Computed values

amorphous Si2N2O with 1.7 NH2, 3.4 OH and 3.4 NH per nm², surface Si atom (bonded to 3 O and N; 1.8 Å below the surface's top heavy atom) by PBEsol ΔSCF on r2SCAN+rVV10 geometries (remark: its lab check passed, but had no case like this; one small patch, and a learned potential made the glass; the surface is metastable, as it has a lower form) → core-level Si 2p3/2 binding energy (from the vacuum level, calibrated to one measured line) 107.08 eV, core-level Si 2p3/2 binding-energy shift (relative to the substrate's own line) 0.62 eV
amorphous InGaZnO$_{4}$ surface with OH at an areal density of 6.9 nm⁻², surface In atom (bonded to 4 O, and to 2 F of the adsorbate; 1.3 Å below the adsorbate-free surface's top heavy atom) beside intact adsorbed WF6, adsorbed at an areal density of 0.86/nm² by r2SCAN ΔSCF on r2SCAN+rVV10 geometries (remark: its lab check passed, but had no case like this; one small patch, and a learned potential made the glass; the surface is metastable, as it has a lower form; a bond of the surface opens) → core-level In 3d5/2 binding-energy shift (relative to the substrate's own line) 0.80 eV, initial-state part of the In 3d5/2 shift (relative to the substrate's own line) 0.43 eV, final-state (screening) part of the In 3d5/2 shift (relative to the substrate's own line) 0.37 eV